DFT results

amorphous Ga-Zn-O with Ga:Zn = 1:2, Zn atom (bonded to 4 O; 3.01 Å from the defect) at an O vacancy holding one H (charge -1; as H on metal; the missing O was bonded to 1 Ga and 3 Zn; nearest metals Zn at 1.7 Å, Ga at 1.9 Å, Zn at 1.9 Å, Zn at 2.0 Å and Zn at 3.5 Å) / r²SCAN (remark: such values missed their lab check; a learned potential made the glass; it may ionize in a larger cell; metals trap two of the electrons, and in HSE06 such forms are almost never as stable as charge +1) / nuclear quadrupole coupling constant C_Q of ⁶⁷Zn 14.2 MHz / quadrupolar asymmetry parameter η$_Q$ 0.17